| formula | case | theory | remark | initial-state O 1s core-level binding energy shift relative to the O average in the defect-free film [eV] | initial-state ΔBE(O 1s) vs. the same atom without the defect [eV] |
|---|---|---|---|---|---|
| amorphous InGaZnO4 | O atom (bonded to 3 In and 1 Ga; 2.67 Å from the defect) at an O vacancy (charge 0; the missing O was bonded to 3 In and 1 Ga; nearest metals In at 1.8 Å, In at 2.0 Å, In at 2.2 Å, Ga at 2.4 Å and Ga at 3.3 Å) | r2SCAN meta-GGA | not checked against measurements; a learned potential made the glass; with the core hole its sign may differ | 0.58 | 0.21 |